DFT results

r2SCAN on r2SCAN+rVV10 geometries run on hydroxylated wurtzite ZnO(0001) surface with 5.6 OH per nm² in bridge sites, Cl atom (bonded to 2 F, and to O of the surface) of intact adsorbed ClF3, adsorbate coverage of 0.92 per nm² (remark: the slab has an unscreened polarization field; partly dissociated, with a bond stretched by over 18%; at best metastable, as a reacted form is lower; a bond of the surface opens) finished: Bader charge of Cl (ground state) = 1.11 e
r2SCAN on r2SCAN+rVV10 geometries run on clean hexagonal La₂O₃(0001), Cl atom (bonded to Si, and to La of the surface) of intact adsorbed SiMe3Cl, adsorbate coverage of 0.83 per nm² (remark: at best metastable, as a reacted form is lower; a little less sure, as it converged slowly) finished: Bader charge of Cl (with the core hole, counting its charge) = -0.01 e, adsorbate's gain of Bader electrons with the core hole (which overstates the charge transfer) = 0.10